DFT (PBEsol) predicts that antifluorite dirhodium phosphide(111) (19.0 Å film) has a mean distance to the nearest neighbour of 2.365 Å, a distance between the film's outermost nuclei of 17.27 Å and a shortest distance between two atoms of 2.352 Å.

DFT (PBEsol) predicts that the (11-20) surface plane of CdGeN2 (cadmium germanium nitride) (space group P3m1) (9.8 Å film) has a mean distance to the nearest neighbour of 1.910 Å, a distance between the film's outermost nuclei of 9.002 Å and a shortest distance between two atoms of 1.745 Å.